DFT results

amorphous multicomponent oxide with In, Ga and Zn cations in a mole ratio of 1:1:2, O atom (bonded to 2 In and 2 Zn at 1.98 to 2.13 Å), defect-free, quenched sample 2; r2SCAN meta-GGA (remark: such values missed their lab check; a learned potential made the glass; the sign means little, as η is near 1); quadrupole coupling C_Q of ¹⁷O: -1.71 MHz; field-gradient asymmetry η: 1
rutile phase of TiO₂, (110) film clamped to the lattice of MoO2, space group Imma, the ideal rutile cell's axes a ≤ b; r²SCAN+rVV10 (remark: not checked against measurements; from finite fields, so perhaps 2-3% low); optical permittivity along a: 5.64; optical permittivity along b: 5.64; optical permittivity along c: 7.09
hydroxylated monoclinic HfO2(-111), with 2.3 terminal OH and 2.3 bridging OH per nm², reaction O-H* + HfCl4 → O-HfCl3* + HCl, 1.31 nm² cell; optB88-vdW//r²SCAN+rVV10 (remark: not checked against measurements); reaction energy (from the separated reactants to the adsorbed products): -2.18 eV; reaction energy (from the separated reactants to the separated products): -1.50 eV; desorption energy of the gaseous product: 0.68 eV
CoCp2 adsorbed on bare anatase TiO2(101), coverage 0.86 per nm², intact; r²SCAN+rVV10 (remark: the gap nearly closes, so it's sensitive to the cell and method); shortest nonbonded distance from adsorbate H to surface Ti: 3.09 Å; largest change in Co-C bond length on adsorption: -0.094 Å; largest change in C-C bond length on adsorption: 0.025 Å
Si4O5N2 on Si(001), Si dangling bond (backed by three Si, a centre of the Pb family) near the interface, 0.9 Å into the Si from interface 1, total charge 0, reaction: Si-H → bare Si + H on a nearby anion; RPBE (remark: one path at one site in one model; the same calculation in HSE06 missed its lab check); forward barrier: 1.87 eV; reverse barrier: 0.49 eV; reaction energy (final less initial state): 1.38 eV
4H-SiC, Hᵢ, 4H polytype, charge +1, Cs symmetry, local vibrational mode: the 3rd highest of 3, mostly of atoms other than the defect's H, in a phonon gap; r2SCAN meta-GGA (remark: its lab check passed, but had no case like this); isotope shift of the harmonic wavenumber (¹³C in place of ¹²C at a C 1.11 Å from the defect's H): -16.8 cm-1
hcp Re (P6₃/mmc, #194); PBEsol + Boltzmann transport (remark: the lattice has imaginary phonons at 295 K in one or more functionals); electron mean free path at 295 K, as ρλ over the phonon-limited resistivity (along a): 4.91 nm; electron mean free path at 295 K, as ρλ over the phonon-limited resistivity (along c): 4.59 nm; current-weighted electron mean free path at 295 K (along a): 5.59 nm; current-weighted electron mean free path at 295 K (along c): 5.78 nm
α-quartz SiO2(0001) with 9.7 F per nm², recoil ejection of F from the surface, kick along the outward normal to the F atom, which has 1 F-Si bond to the surface and is outermost, 1.44 nm² cell at 0 K; r²SCAN molecular dynamics (remark: not checked against measurements); threshold recoil energy: 8.48 eV; ratio of the threshold recoil energy to the frozen-atom removal energy: 1.21
reaction Co(CO)3(NO)* → Co(CO)3* + NO* on Co/Si-terminated CoSi(100) precovered with 6.8 Cl per nm², 1.17 nm² cell; r²SCAN+rVV10//rev-vdW-DF2 (remark: the same calculation in rev-vdW-DF2 missed its lab check on clean surfaces' barriers; the surface itself rearranges; the layer rearranges into a higher form than its reference, and a lower one may exist; the slab's lower magnetic state isn't used); energy of the transition state relative to the gas-phase reactant: -0.63 eV
the reaction MoCp(CO)(NO)* → Mo(CO)(NO)* + (Cp)* on Mo(110); r²SCAN+rVV10//rev-vdW-DF2 (remark: this method puts whole depositions too far uphill); reaction energy (each species adsorbed separately): 0.31 eV
o-ZrO₂ (Pca2₁, polar), (111) film at -2% biaxial strain, uniform polarization reversal with the polar and spacer layers swapping roles; r²SCAN+rVV10; mean travel of the anions relative to the cations: 0.607 Å; effective charge of an anion over its travel: -1.98 e
gas-phase dissociation Ga(CH2SiMe3)Cl2⁻ → Ga(CH2SiMe3)Cl⁻ + Cl; ωB97M-V//ωB97X-D3(BJ) (remark: not checked against measurements); dissociation energy at 0 K: 3.53 eV
uncoated Cu₂O(111) substrate, ordered monolayer of the phosphonic acid C11H23O3P (R-PO(OH)2 → RPO3H* + H*, R = undec-10-enyl, H* on a surface anion), 3.23 molecules per nm², 1 per cell; optB88-vdW on rev-vdW-DF2 geometries (remark: this kind of calculation missed its lab check; such changes were mostly too negative; a non-stoichiometric surface may be more stable; includes a rearrangement of the surface); change in work function on coating (the step in the vacuum level, with no band bending): -0.69 eV
Ag_2/H:Si(100)-(2×1), each dimer atom singly H-capped, lowest flat-lying form; r²SCAN+rVV10; shortest Ag-Ag distance within the cluster: 2.53 Å; shortest distance to a surface H atom: 1.93 Å; net Bader charge on the cluster: -0.08 e; net Hirshfeld spin moment on the cluster: 0.0 μB; adhesion energy against the free cluster frozen in this shape (positive if bound): 1.41 eV
single phosphorus solute atom on a substitutional site 4.4 Å below the (110) surface of tungsten; rev-vdW-DF2 (remark: this method missed its lab check on pure metals); substitution energy (P taken from gaseous PH3 minus 3/2 H2, W returned to solid W): 0.91 eV
indium zinc oxide (amorphous, 1 In per 5 Zn), 15 O atoms (those within 4 Å of the defect) at an O vacancy holding two H (charge 0; as two H on metals; the missing O was bonded to 1 In and 3 Zn; nearest metals Zn at 2.0 Å, Zn at 2.1 Å, In at 2.4 Å, Zn at 2.6 Å and Zn at 2.6 Å); r2SCAN meta-GGA (remark: not checked against measurements; a learned potential made the glass); mean initial-state O 1s binding-energy shift (relative to the same atoms without the defect): -0.01 eV
single Sc atom on suspended graphene with a one-ring pore (six C atoms removed) and O substituted at its 6 rim sites; RPBE on r²SCAN+rVV10 geometries (remark: the same calculation in r2SCAN+rVV10 missed its lab check); binding energy (at its deepest site, against the free atom, positive if bound): 1.22 eV; energy relative to an adatom on the pristine sheet (at its deepest site): -0.36 eV
zinc-blende ZnSe (F-43m), As on Zn's site; HSE06 hybrid DFT; zero phonon line (hole capture at charge 0): 1.68 eV; relaxation energy (hole capture at charge 0): 0.81 eV; mean phonon energy (hole capture at charge 0): 13 meV; lower bound on the Huang Rhys factor (hole capture at charge 0): 63.0; classical barrier to nonradiative capture (hole capture at charge 0): 0.23 eV; emission peak if radiative (hole capture at charge 0): 0.87 eV
regular O atom near the a-SiO₂/a-InGaZnO₄ interface (model 2), 3.0 Å into the amorphous SiO2 from interface 2, total charge +1, reaction: O-H → H on another O, sought towards the channel's middle; r2SCAN meta-GGA (remark: one path at one site in one model; only H's modes are counted; not checked against measurements); zero-point correction to the forward barrier (with hydrogen): -0.146 eV; zero-point correction to the forward barrier (with deuterium): -0.103 eV; zero-point correction to the reverse barrier (with hydrogen): -0.136 eV; zero-point correction to the reverse barrier (with deuterium): -0.096 eV; zero-point correction to the reaction energy (with hydrogen): -0.010 eV; zero-point correction to the reaction energy (with deuterium): -0.007 eV
aqueous [BiF(H2O)7]²⁺, dodecahedral, singlet; ωB97M-V/SMD//B3LYP-D4 with no outer waters; Wiberg bond order from Bi to F: 0.47; lowest Wiberg bond order from Bi to water: 0.14; highest Wiberg bond order from Bi to water: 0.23
amorphous In-Ga-Zn oxide (In:Ga:Zn = 2:3:1), O atom (bonded to 1 In and 2 Ga; 2.79 Å from the defect) at an O vacancy holding one H (charge -1; as H on metal; the missing O was bonded to 1 In and 2 Ga; nearest metals Ga at 1.6 Å, Ga at 2.2 Å, In at 2.5 Å, Ga at 2.7 Å and Ga at 3.5 Å); LAK on r²SCAN geometries (remark: such values missed their lab check; a learned potential made the glass; it may ionize in a larger cell; metals trap two of the electrons, and in HSE06 such forms are almost never as stable as charge +1); quadrupole coupling C_Q of ¹⁷O: 3.46 MHz
indium gallium oxide (amorphous, 3 In per 1 Ga), In atom (with a share of the trapped electrons; neighbours O at 2.06, 2.13, 2.23 and 2.27 Å; nearest metal In at 2.71 Å; 2.03 Å from the defect) at an O vacancy holding one H (charge -1; as H on metal; the missing O was bonded to 2 In and 1 Ga; nearest metals In at 2.0 Å, In at 2.0 Å, In at 3.4 Å, In at 3.4 Å and In at 3.5 Å); r2SCAN meta-GGA (remark: a learned potential made the glass; metals trap two of the electrons, and in HSE06 such forms are almost never as stable as charge +1); gain of s electrons in the atom's sphere (relative to the same atom without the defect): 0.07
gas-phase reaction TaF5 → TaF4 + F; ωB97M-V//PBE0-D3(BJ); reaction enthalpy at 298 K: 573.6 kJ/mol
hexagonal Pd₂Si (P6̄2m, #189), interstitial F diffusion, in the fastest direction, along [001]; PBEsol + harmonic transition-state theory on rescaled r²SCAN geometries and vibrations (remark: not checked against measurements); log10 of the diffusivity in m²/s (100 °C): -23.7; log10 of the diffusivity in m²/s (400 °C): -16.0; log10 of the diffusivity in m²/s (800 °C): -12.4; activation energy of diffusion (Arrhenius slope at 400 °C): 1.29 eV; log10 of the diffusion prefactor D0 in m²/s (400 °C): -6.3